Compound  Theory  Remark  Thermodynamic threshold (T = 0 K) [eV]
the gas-phase dissociative electron attachment e⁻ + GaCl2(NHtBu) → GaCl2⁻ + NHtBu  PBE0-D3(BJ)//ωB97X-D3(BJ)  not checked against measurements  0.34